Computed values

Within LDA, YSc3InN5 (Cm) (+3.6% uniaxial strain along [010]) is found to have a lattice constant a of 10.54 Å, a lattice constant b of 3.345 Å, a lattice constant c of 7.848 Å, a density of 5.622 g/cm³, a mean distance to the nearest neighbour of 2.206 Å and a shortest distance from In to its first shell of neighbours of 2.294 Å.
Within PBEsol, KGe3P3 (Pmc2_1) is found to have a computed smallest direct gap of 1.373 eV.